| compound | symmetry | theory | result |
|---|---|---|---|
| TbFe3B4O12 | P3121, #152 | r²SCAN+U | nearest neighbours (B–O) 1.36 Å; nearest neighbours (Fe–O) 1.97 Å; nearest neighbours (Tb–O) 2.32 Å |
| Nb6LaK2Cl18 | R-3, #148 | r2SCAN | nearest neighbours (Nb–Cl) 2.46 Å; nearest neighbours (La–Cl) 2.81 Å; nearest neighbours (K–Cl) 3.43 Å |
| CrZn2MgN4 | Pmn21, #31 | r2SCAN | nearest neighbours (Cr–N) 1.72 Å; nearest neighbours (Zn–N) 2.00 Å; nearest neighbours (Mg–N) 2.07 Å |
| AuCuRbSe2 | Cmme, #67 | r²SCAN+rVV10 | nearest neighbours (Cu–Se) 2.41 Å; nearest neighbours (Au–Se) 2.44 Å; nearest neighbours (Rb–Se) 3.49 Å |
| HfGe | Pnma | r2SCAN | nearest neighbours (Ge–Ge) 2.66 Å; nearest neighbours (Hf–Ge) 2.70 Å |
| ZnS | P3m1 | r2SCAN | nearest neighbours (Zn–S) 2.33 Å |
| PdRb2F4 | P4/mmm, #123 | r2SCAN | nearest neighbours (Pd–F) 1.97 Å; nearest neighbours (Rb–F) 2.90 Å |
| Ga4Co5Mg | P4/mmm, #123 | r2SCAN | nearest neighbours (Co–Ga) 2.43 Å; nearest neighbours (Mg–Co) 2.63 Å |